Calculated properties

Crystal & Space group & Case & Method & Remark & Result \\
\hline
CoCp2 adsorbed on bare Ir(111) & - & adsorbed as the whole molecule, 0.98 per square nanometre & r²SCAN+rVV10 & partly dissociated, with a bond stretched by over 18% & deformation energy of the surface 0.38 eV; deformation energy of the adsorbate 5.12 eV; interaction energy of the deformed adsorbate and surface -8.31 eV \\
single Mo adatom at an A step (with a square microfacet) of fcc Co(111) & - & - & transition-state theory on RPBE & the same calculation in r2SCAN+rVV10 missed its lab check on barriers; the adatom is metastable, as it's lower once it enters or rearranges the surface; functionals disagree on its spin; the prefactor is assumed, and may be tenfold off & rate per path of descending the step by exchange (25 °C) 5e+09 s⁻¹; rate per path of descending the step by exchange (100 °C) 1.8e+10 s⁻¹; rate per path of descending the step by exchange (250 °C) 8.1e+10 s⁻¹ \\
gas-phase dissociation As(NEt2)2(OH) → As(NEt2)2 + OH & - & - & ωB97M-V//ωB97X-D3(BJ) & not checked against measurements & bond dissociation energy at 0 K 3.64 eV \\
free-standing ZrO2 slab (parent phase: monoclinic P21/c, orientation: (-111), cation layers: 6) & - & bare, doped with 2 N for O and 1 O vacancy per 44 Å² cell, dopants in the middle layers & r²SCAN+rVV10 & not checked against measurements & mean change on doping in the bond vectors of cation layer 1 (counted from the surface, mean of both faces) 0.05 Å; mean change on doping in the bond vectors of cation layer 2 (counted from the surface, mean of both faces) 0.09 Å; mean change on doping in the bond vectors of cation layer 3 (counted from the surface, mean of both faces) 0.23 Å \\
amorphous In-Ga-Zn-O (In:Ga:Zn = 1:4:1) & - & In atom (bonded to 5 O; 3.37 Å from the defect) at interstitial H (charge -1; as H on metal; nearest metals In at 1.9 Å, Ga at 1.9 Å, Zn at 2.6 Å, Ga at 2.8 Å and Zn at 3.1 Å) & HSE06 on r²SCAN geometries & such values missed their lab check, which had only other elements; a learned potential made the glass; usually not the lowest form at this charge; includes a lasting rearrangement of the glass & quadrupole coupling C_Q of ¹¹⁵In -166 MHz \\
Σ5 (310)[001] symmetric tilt boundary in fcc Cu containing interstitial N & - & 1 N atom per 0.20 nm² of GB, loaded normal to the GB at 0 K, lateral dimensions fixed, 40-site bicrystal, minimum width 3.6 Å, GB spacing 12 Å, strain relative to the clean bicrystal length, tension positive & r²SCAN & - & normal stress (at 15.75% strain) 12.0 GPa \\
ordered ZnSe0.25S0.75 & P-43m, cubic & tin on the sulfur site, atomically ordered alloy & G0W0@r²SCAN + r²SCAN relaxation energies & a charge may not be stable; the host's gap may be too narrow; not converged with the cell's size; not checked against measurements & transition level above valence band (-1/-2) 3.07 eV \\
clean TiN(100) & - & C atom (bonded to 3 H and O; one of 3 alike) of intact adsorbed Si(nPr)(OMe)3, adsorbate coverage of 0.56 per nm² & r²SCAN ΔSCF on r²SCAN+rVV10 geometries & its lab check passed, but had no case like this; the hole is probably overscreened in this small cell & core-level C 1s binding energy (from the Fermi level, calibrated to one measured line) 287.59 eV \\
amorphous Ga-Zn mixed oxide with a molar Ga-to-Zn ratio of 2:1 & - & O atom (of a hydroxyl; neighbours Ga at 1.88 Å (which has 4 O), Zn at 2.02 Å (4 O); H at 0.980 Å; 0.98 Å from the defect) at interstitial H (charge +1; as a hydroxyl; nearest metals Ga at 2.4 Å, Zn at 2.4 Å, Ga at 2.6 Å, Ga at 3.1 Å and Ga at 3.3 Å) & LAK on r²SCAN geometries & such values missed their lab check; a learned potential made the glass & quadrupole coupling C_Q of ¹⁷O -5.99 MHz; field-gradient asymmetry η 0.81 \\
amorphous In-Ga-Zn-O (In:Ga:Zn = 1:3:2) & - & O atom (of a hydroxyl; neighbours Zn at 2.00 Å (which has 5 O), In at 2.26 Å (4 O); H at 0.965 Å; 0.97 Å from the defect) at interstitial H (charge -1; as a hydroxyl; nearest metals Ga at 2.4 Å, Zn at 2.4 Å, In at 2.7 Å, Ga at 3.0 Å and Ga at 3.0 Å) & r²SCAN ΔSCF & a learned potential made the glass; metals trap two of the electrons, and in HSE06 such forms are almost never as stable as charge +1; without the cell's charged background, about 0.2 eV higher per unit of positive charge & core-level O 1s binding-energy shift (relative to its element's mean in the defect-free film) 0.63 eV \\
elementary step HCOOH* → HCOO* + H* on F-covered Rh(111) with 9.9 preadsorbed F atoms per nm² & - & surface cell area 1.01 nm² & harmonic transition-state theory on r²SCAN+rVV10//rev-vdW-DF2 & the same calculation in rev-vdW-DF2 missed its lab check on clean surfaces' barriers; the barrier may be too high, as the path starts above the reactants' lowest state; any barrier to entering the layer is left out; the slab's lower magnetic state isn't used & log10 of the reaction probability per collision from the gas (300 °C, if the layer doesn't block it) -1.6 \\
amorphous Ga-Zn mixed oxide with a molar Ga-to-Zn ratio of 5:1 & - & Ga atom (bonded to 5 O; 3.91 Å from the defect) at an O vacancy with one H 2.2 Å away (charge -1; as H on metal; the missing O was bonded to 2 Ga and 1 Zn; the metals nearest to the vacant site are Ga at 1.6 Å, Ga at 1.7 Å, Zn at 2.4 Å, Ga at 3.0 Å and Ga at 3.1 Å) & LAK on r²SCAN geometries & such values missed their lab check; a learned potential made the glass; metals trap two of the electrons & quadrupole coupling C_Q of ⁷¹Ga -6.9 MHz \\
TiAl (titanium monoaluminide) & P4/mmm, tetragonal & bound Cl–vacancy pair, with the vacancy on the Ti site, & RPBE on rescaled r²SCAN geometries & not checked against measurements; run without spin, though r2SCAN would give the crystal moments & log10 of the vacancies per host atom needed to trap half of the Cl (100 °C) -34.4; log10 of the vacancies per host atom needed to trap half of the Cl (400 °C) -19.7; log10 of the vacancies per host atom needed to trap half of the Cl (800 °C) -12.9 \\
surface step H2* + Cl* → HCl* + H* on the mixed Al/Rh-terminated RhAl(110) surface carrying 6.9 preadsorbed Cl per nm² & - & surface cell area 1.01 nm² & rev-vdW-DF2 & not checked against measurements; an adsorbed state may be short-lived & reaction energy (each species adsorbed separately) 0.57 eV \\
gaseous As(OMe)3 & - & name: trimethoxyarsine & binary-encounter-Bethe (BEB) theory on G0W0 levels//ωB97X-D3(BJ) & not checked against measurements & electron energy at the peak of the ionization cross section 80 eV \\
an O vacancy in amorphous In-W oxide (In:W = 5:1) & - & mean over 6 sites with 3 In around the O site, Fermi level at the conduction band minimum, against ½O2 & HSE & a learned potential made the glass; not checked against measurements; single trapped electrons weren't searched, and may be lower in hybrids & formation energy (charge +2) 3.45 eV \\
reaction N2* → 2 N* on Si-terminated tetragonal WSi2(112) precovered with 14.5 Si per nm² & - & surface cell area 1.24 nm² & r²SCAN+rVV10//rev-vdW-DF2 & the same calculation in rev-vdW-DF2 missed its lab check on clean surfaces' barriers; the surface itself rearranges; the layer rearranges into a lower form than its reference; an adsorbed state may be short-lived; the barrier may be far too high, as the path may not begin at the reactant's lowest pose; the search may have missed a lower arrangement of the layer & activation barrier from the adsorbed reactant 0.80 eV \\
Ti3SiC2 & P63/mmc & Zn on Si's site & r²SCAN & - & Bader charge of Zn -0.71 e; magnetic moment of Zn 0 μB; relaxation volume 3.2 Å³; shortest Zn-Ti distance 2.73 Å; shortest Zn-Si distance 2.97 Å \\
elementary step BH3* → BH2* + H* on I-covered Mo(321) with 6.3 preadsorbed I atoms per nm² & - & surface cell area 1.11 nm² & harmonic transition-state theory on r²SCAN+rVV10//rev-vdW-DF2 & the same calculation in rev-vdW-DF2 missed its lab check on clean surfaces' barriers & log10 of the forward rate constant in s⁻¹ (200 °C) 11.6; log10 of the forward rate constant in s⁻¹ (300 °C) 11.9; log10 of the forward rate constant in s⁻¹ (400 °C) 12.1; log10 of the backward rate constant in s⁻¹ (300 °C, per site at unit coverages) 6.1 \\
(2×1)-reconstructed Si(100) surface with each dimer atom capped by a single H & - & etch step (*Si)2(*SiH)Si• + ClF3(g) → (*Si)2(*SiH)SiF + ClF2(g) (the dangling bond taking F from ClF3), 1.18 nm² surface cell & r²SCAN+rVV10 & its k-points omit Γ, so the gap may be too wide & highest occupied level of the slab (before the step, relative to vacuum) -5.11 eV; lowest unoccupied level of the slab (before the step, relative to vacuum) -3.98 eV \\
amorphous In-Ga mixed oxide with a molar In-to-Ga ratio of 1:1 & - & O atom (bonded to 2 In and 1 Ga; 2.60 Å from the defect) at an O vacancy holding two H (charge 0; as two H on metals; the missing O was bonded to 3 In and 1 Ga; nearest metals In at 1.9 Å, In at 2.1 Å, Ga at 2.4 Å, In at 2.5 Å and In at 3.9 Å) & r²SCAN & not checked against measurements; a learned potential made the glass; with the core hole its sign may differ & initial-state O 1s binding-energy shift (relative to its element's mean in the defect-free film) -0.14 eV; initial-state O 1s binding-energy shift (relative to the same atom without the defect) -0.25 eV \\
gaseous AlH(iBu) & - & name: hydrido(isobutyl)aluminium & binary-encounter-Bethe (BEB) theory on G0W0 levels//ωB97X-D3(BJ) & not checked against measurements & total electron-impact ionization cross section at 8 eV 0.119 Å²; total electron-impact ionization cross section at 10 eV 0.564 Å²; total electron-impact ionization cross section at 12 eV 1.25 Å²; total electron-impact ionization cross section at 15 eV 3.21 Å²; total electron-impact ionization cross section at 20 eV 7.09 Å²; total electron-impact ionization cross section at 30 eV 12.2 Å² \\
hydroxylated monoclinic HfO2(001), with 7.6 bridging OH per nm² & - & reaction O-H* + O-AlMe(OiPr)* → (O)2Al(OiPr)* + CH4 (later ligand exchange; following O-H* + AlMe2(OiPr) → O-AlMe(OiPr)* + CH4; the grafted Al is bonded to two O and one OH of the surface), 1.06 nm² supercell & r²SCAN+rVV10 & charges from the smooth valence density & Bader charge of the reacting O atom at the transition state -1.37 e; Bader charge of the reacting H atom at the transition state 0.43 e; Bader charge of the reacting Al atom at the transition state 2.47 e; Bader charge of the reacting C atom at the transition state -0.58 e \\
3C-carborundum & - & beryllium on the silicon site, 3C polytype, charge -1, spin 1/2, about C3v symmetry, nucleus: C with 4 Si at 1.88 to 1.90 Å, 2.95 Å from the atom with the most spin, mean of 3 alike & r²SCAN on HSE06 geometries & in a test radical the isotropic part was over 25% off the all-electron value & isotropic ¹³C hyperfine coupling a 16.7 MHz; axial ¹³C hyperfine coupling b (A∥ = a + 2b) 5.14 MHz \\